First-principles data

Pt5Pd3 (R-3m) | vdW-DF-C09 | density of states within about 0.4 eV of the Fermi energy 1.609 states/eV per atom
Pd4Zn2SnGe (P4/mmm), Li substituting for Zn (8-fold site), 1 in 8 | HSE06 | density of states within about 0.4 eV of the Fermi energy 0.304 states/eV per atom
HfZr₂Pt₃Al₃ (Amm2) | LDA (VWN) (remark: doubtful: the cells may differ in a second way, such as a distortion that only some of them made, so their differences needn't come from the stated change) | density of states within about 0.4 eV of the Fermi energy 0.622 states/eV per atom
half-Heusler TiPtGe (F4̄3m), Ru dopant on a Ge site, substituted fraction x = 1/8 | r²SCAN+rVV10 | calculated largest energy gap near the Fermi level 0.292 eV | calculated HOMO-LUMO gap 0.292 eV
Sc2InAl2N5 (Imm2), (010) surface, 6.6 Å film | r²SCAN+D3(BJ)-ATM | calculated direct band gap 1.968 eV
Ti₃Bi (I4/mcm) | r²SCAN | density of states within about 0.4 eV of the Fermi energy 0.997 states/eV per atom
Ni8Sb (I4/mmm), (101) surface, 12.9 Å film | r²SCAN | calculated band gap 0.00 eV
Na₄MgSi₂Se₆ (C2), neutral Na vacancy (site 3 of 4), 26-atom simulation cell, with respect to the elemental phases | PET-OMat-S (machine-learned potential) | energy of formation 2.18 eV
Co₃Ni₂Ag (P6̄m2) | PBEsol | elastic modulus C13 116.9 GPa | elastic modulus C33 346.7 GPa | elastic modulus C44 57.07 GPa | maximum spin magnetic moment on a single atom 1.740 μ_B | ν_VRH 0.327 | longitudinal sound velocity vl (polycrystalline) 5.620 km s⁻¹
monoclinic zirconia, vanadium dopant on a Zr site, substituted fraction x = 1/8 | DD-PBE0 | calculated largest energy gap near the Fermi level 3.519 eV | calculated HOMO-LUMO gap 3.519 eV | net magnetic moment of the simulation cell (spin only) 1 μ_B; vs experiment: undoped ZrO2 (monoclinic, P21/c): band gap 5.83 eV (direct)
SnGe₆Se₅Te₂ (Imm2) | PBEsol | heat of formation -0.20 eV/atom
TiVGe (Pnma), (100) surface, 9.9 Å film | PBEsol (remark: doubtful: the cells may be in different spin or electronic states, so their differences needn't come from the stated change) | work function φ 3.35 eV
CoNi₃Cu₂ (P3̄m1), (0001) surface plane, thickness t = 6.1 Å | r²SCAN | specific surface energy 2.25 J m⁻²
titanium monosulfide (P6̄m2), Zr dopant on a Ti site, substituted fraction x = 1/18 | PBEsol | density of states within about 0.4 eV of the Fermi energy 0.320 states/eV per atom
CsMnBiCl₆ (P312), (112̄0) surface plane, thickness t = 6.8 Å | r²SCAN | magnetic moment per atom 0.56 μB/atom
Pb5SSe2Te2 (C2/m), (010) surface, 6.6 Å film | HSE06 | calculated band gap 0.26 eV
Ag3Cu (P4/nmm) | PBEsol | heat of formation 0.03 eV/atom
Ti₃Pd₃Ge₂Si, (101̄0) surface slab, ≈11-Å-thick layer with the outermost Ge substituted by Pt, indices in the ordered crystal's lattice basis | r²SCAN | density of states within about 0.2 eV of the Fermi energy 0.748 states/eV per atom | spin polarisation near the Fermi level 44.91 % | maximum spin magnetic moment on a single atom 0.903 μ_B
SrGeF6 (Fm-3m), (110) surface, 5.9 Å film | HSE06 | calculated direct band gap 7.555 eV
MgSc₂Pd₄Sn (R3̄m) | HSE06 | density of states within about 0.2 eV of the Fermi energy 0.285 states/eV per atom
Ag4AuSnSb2 (P-4m2) | r²SCAN | volume per atom 20.7 Å³/atom
La₂AuZnSi₂ (P6̄m2), (112̄0) surface plane, thickness t = 6.4 Å | r²SCAN | specific surface energy 1.28 J m⁻²
ordered Zr₀.₄Ti₀.₆C (Immm), Ta dopant on a Ti site (site 2 of 2), substituted fraction x = 1/15 | HSE03 | density of states within about 0.4 eV of the Fermi energy 0.120 states/eV per atom
TiBi (P4/nmm) | LDA (remark: doubtful: it includes the strain energy of another functional's geometry) | heat of formation -0.22 eV/atom